First-principles data

Mg3TeO6 [P21/c]
functional: r²SCAN
mean atomic volume: 10 Å3/atom